First-principles data

formula; system; method; remark; quadrupole coupling C_Q of ¹⁷O [MHz]
amorphous phase of In-Ga-Zn-O with 4:1:1 cation stoichiometry; O atom (bonded to 3 In at 2.03 to 2.13 Å), defect-free, melt-quenched sample 1; HSE06 on r2SCAN geometries; "such values missed their lab check; a learned potential made the glass"; 4.72